Q: What does MACE-MPA-0 (machine-learned potential) give for LiNO2 (Amm2)?
A: The cell volume per atom is 12 A^3/atom.